Simulation summary

Calculations on the reaction [C6H6N]* + Ru(dmbd)(CO)3 → [C6H6N]Ru(dmbd)(CO)2* + CO (Ru(dmbd)(CO)3 = tricarbonyl(2,3-dimethylbutadiene)ruthenium) at a full inhibitor layer of aniline (bound by aniline → C6H6N* + ½ H2; 4.5 per nm²), less one molecule per cell, on bare (100) face of TiN (1.78 nm² surface unit cell) with r2SCAN+rVV10 (remark: not checked against measurements; an unconfirmed saddle) yield a transition-state energy relative to the separated reactants of 1.76 eV and an activation barrier from the adsorbed state of 2.30 eV. With HSE06-D3(BJ)//r2SCAN+rVV10, we obtain for the reaction [C2H5O]* + Mo(cht)(CO)3 → [C2H5O]Mo(cht)(CO)2* + CO (Mo(cht)(CO)3 = tricarbonyl(cycloheptatriene)molybdenum) at a full inhibitor layer of ethanol (bound by EtOH + OH* → C2H5O* + H2O; 5.4 per nm²) on amorphous Al2O3 with 7.2 OH per nm² (1.11 nm² cell) (remark: not checked against measurements; a spectator ligand has slipped on or left its metal; an unconfirmed saddle; one patch of a glass that a learned potential made; the slab has a lower form) a transition-state energy relative to the separated reactants of 1.89 eV and an activation barrier from the adsorbed state of 2.55 eV. With rev-vdW-DF2//r2SCAN+rVV10, we obtain for the reaction Hf(NMe2)4 → C8H23HfN4* + H* (by C-H scission; Hf(NMe2)4 = tetrakis(dimethylamido)hafnium) at a full inhibitor layer of aniline (bound by aniline → C6H6N* + ½ H2; 4.3 per nm²) on bare (110) face of NiAl (0.92 nm² surface unit cell) (remark: not checked against measurements; a higher saddle may lie on the way; an unconfirmed saddle; the inhibitors move aside, over an unknown barrier) a transition-state energy relative to the separated reactants of 2.54 eV, an activation barrier from the adsorbed state of 3.22 eV and an E_TS(inhibited) − E_TS(uninhibited), each at its best site of 3.67 eV. Calculations on the reaction N-H* + MoCl5 → N-MoCl4* + HCl at a full inhibitor layer of acetic acid (bound by AcOH + NH2* → C2H3O2* + NH3; 4.3 per nm²), less one molecule per cell, on amorphous Si3N4 surface with 4.3 NH2 nm⁻² and 4.3 NH nm⁻² (1.16 nm² surface unit cell) with HSE06-D3(BJ)//r2SCAN+rVV10 (remark: not checked against measurements; a higher saddle may lie on the way; from a constrained structure, not a true saddle; its edge-sharing tetrahedra may be unusually reactive; one patch of a glass that a learned potential made; the slab has a lower form) yield a transition-state energy relative to the separated reactants of -1.15 eV, an activation barrier from the adsorbed state of 0.17 eV and an E_TS(inhibited) − E_TS(uninhibited), each at its best site of 0.12 eV. Calculations on the reaction O-H* + Ru(EtCp)2 → O-Ru(EtCp)* + EtCpH (Ru(EtCp)2 = bis(ethylcyclopentadienyl)ruthenium) at a full inhibitor layer of tris(dimethylamino)(methyl)silane (bound by SiMe(NMe2)3 + H* → SiC5H15N2* + C2H7N; 0.7 per nm²) on methylated amorphous SiO2 (a model of SiOCH), with 2.8 Si-CH3 and 1.4 OH per nm² (1.45 nm² cell) with ωB97M-V//r2SCAN+rVV10 (remark: not checked against measurements; one patch of a glass that a learned potential made; the slab may have a lower form) yield a transition-state energy relative to the separated reactants of 1.98 eV, an activation barrier from the adsorbed state of 2.79 eV, an E_TS(inhibited) − E_TS(uninhibited), each at its best site of 0.54 eV, a reaction energy from the separated reactants to the adsorbed products of 1.12 eV and an E(separated products) − E(separated reactants) of 2.50 eV. With r2SCAN+rVV10, we obtain for the reaction Mo(C6H6)2 → C12H11Mo* + H* (by C-H scission) at a full inhibitor layer of aniline (bound by aniline → C6H6N* + ½ H2; 2.0 per nm²) on clean W(110) surface (1.48 nm² surface unit cell) (remark: not checked against measurements; a spectator ligand has slipped on or left its metal; a structure isn't fully relaxed; an unconfirmed saddle; other bonds change too) a transition-state energy relative to the separated reactants of 0.36 eV and an E_TS(inhibited) − E_TS(uninhibited), each at its best site of 4.21 eV. With HSE06-D3(BJ)//r2SCAN+rVV10, we obtain for the reaction O-H* + Hf(MeCp)2Me2 → O-Hf(MeCp)Me2* + MeCpH (Hf(MeCp)2Me2 = dimethylbis(methylcyclopentadienyl)hafnium) at a full inhibitor layer of (dimethylamino)trimethylsilane (bound by SiMe3(NMe2) + H* → SiC3H9* + C2H7N; 2.5 per nm²), less one molecule per cell, on amorphous HfO2 with 6.7 OH/nm² (1.19 nm² surface unit cell) (remark: not checked against measurements; one patch of a glass that a learned potential made) a transition-state energy relative to the separated reactants of 1.45 eV, an activation barrier from the adsorbed state of 2.74 eV, an E_TS(inhibited) − E_TS(uninhibited), each at its best site of 1.61 eV, a reaction energy from the separated reactants to the adsorbed products of -0.92 eV and an E(separated products) − E(separated reactants) of -0.31 eV. Calculations on the reaction O-H* + MoCl5 → O-MoCl4* + HCl at a full inhibitor layer of butanethiol (bound by BuSH + OH* → C4H9S* + H2O; 4.1 per nm²), less one molecule per cell, on amorphous MoO3 with 4.1 OH/nm² (model of the native oxide on Mo) (1.46 nm² surface unit cell) with optB88-vdW//r2SCAN+rVV10 (remark: not checked against measurements; from a constrained structure, not a true saddle; one patch of a glass that a learned potential made; the products lie above the transition state) yield a transition-state energy relative to the separated reactants of -0.70 eV and an E_TS(inhibited) − E_TS(uninhibited), each at its best site of -0.26 eV. With PBE0-D3(BJ) on r2SCAN+rVV10 geometries, we obtain for the reaction Si-N + H2 → Si-H + H-N of one molecule with one Si-N bond in a-SiOCN (11 at.% H, Si40O40N18C10H14 supercell) (attack on one representative Si center with 2 O, 1 N and 1 C neighbors, breaking its 1.73 Å bond to the N that bridges 3 Si at 116° and 118° to that bond) (remark: barely checked against measurements; the glass is a bond-switching model; probably about 0.2 eV too low, to judge by coupled cluster on molecules; the attacked bond doesn't fully break) a ΔE‡ (relative to the separated gas molecule and glass) of 2.56 eV and a reaction barrier measured from the molecule's most stable state beside the bond of 2.73 eV. With rev-vdW-DF2//r2SCAN+rVV10, we obtain for the reaction Hf(MeCp)2Me(OMe) → C14H19HfO* + H* (by C-H scission; Hf(MeCp)2Me(OMe) = methoxo(methyl)bis(methylcyclopentadienyl)hafnium) at a full inhibitor layer of 3-hexyne (bound by hexyne → C6H9* + ½ H2; 3.2 per nm²), less one molecule per cell, on clean Ru(0001) surface (1.57 nm² surface unit cell) (remark: not checked against measurements) a transition-state energy relative to the separated reactants of 0.50 eV, an activation barrier from the adsorbed state of 1.02 eV, an E_TS(inhibited) − E_TS(uninhibited), each at its best site of 2.23 eV and a reaction energy from the separated reactants to the adsorbed products of -0.07 eV. With optB88-vdW//r2SCAN+rVV10, we obtain for the reaction [CH3S]* + MoO2Cl2 → Cl* + [CH3S]MoO2Cl at a full inhibitor layer of methanethiol (bound by MeSH → CH3S* + ½ H2; 7.8 per nm²) on clean Mo(110) surface (1.54 nm² surface unit cell) (remark: not checked against measurements; an unconfirmed saddle) a transition-state energy relative to the separated reactants of 0.71 eV. Calculations on the reaction Hf(OiPr)4 → C12H27HfO4* + H* (by C-H scission; Hf(OiPr)4 = tetraisopropoxohafnium) at a full inhibitor layer of butanethiol (bound by BuSH → C4H9S* + ½ H2; 6.1 per nm²), less one molecule per cell, on clean Cu(111) surface (1.48 nm² surface unit cell) with rev-vdW-DF2//r2SCAN+rVV10 (remark: not checked against measurements; an unconfirmed saddle) yield a transition-state energy relative to the separated reactants of 1.23 eV, an activation barrier from the adsorbed state of 2.00 eV and an E_TS(inhibited) − E_TS(uninhibited), each at its best site of 1.63 eV. With ωB97M-V//r2SCAN+rVV10, we obtain for the reaction [C4H8O]H* + Ru(EtCp)2 → [C4H8O]Ru(EtCp)* + EtCpH (Ru(EtCp)2 = bis(ethylcyclopentadienyl)ruthenium) at a full inhibitor layer of butanal (bound by butanal + H* → C4H9O*; 3.0 per nm²) on hydroxylated monoclinic ZrO2(-111), with 4.5 bridging OH per nm² (1.33 nm² cell) (remark: not checked against measurements; from a constrained structure, not a true saddle) a transition-state energy relative to the separated reactants of 1.51 eV and an activation barrier from the adsorbed state of 2.36 eV. Calculations on the reaction O-H* + Ru(cymene)(chd) → O-Ru(chd)(cymene·H)* (Ru(cymene)(chd) = (1,3-cyclohexadiene)(p-cymene)ruthenium) on Cu2O(100) with a bridging OH density of 5.6 nm⁻², as a model of the native oxide on Cu (1.43 nm² surface unit cell) with optB88-vdW//r2SCAN+rVV10 (remark: r2SCAN+rVV10 missed its lab check on barriers; a lower path may exist) yield a transition-state energy relative to the separated reactants of 0.49 eV. Calculations on the reaction O-H* + HfCl4 → O-HfCl3* + HCl on w-CoO(0001) with a bridging OH density of 5.7 × 10¹⁴ cm⁻² (Co native oxide model) (1.40 nm² surface unit cell) with r2SCAN+rVV10 (remark: this method missed its lab check on barriers; other bonds change too; the products lie above the transition state; the saddle covers only an earlier part of the step; the saddle covers only part of the step) yield a transition-state energy relative to the separated reactants of -2.52 eV. Calculations on the reaction Si-H* + MoO2Cl2 → Si-(MoO2Cl2·H)* on H/Si(100)-(2×1) at one H per dimer atom (1.18 nm² surface unit cell) with HSE06-D3(BJ)//r2SCAN+rVV10 (remark: r2SCAN+rVV10 missed its lab check on barriers) yield a transition-state energy relative to the separated reactants of 0.06 eV.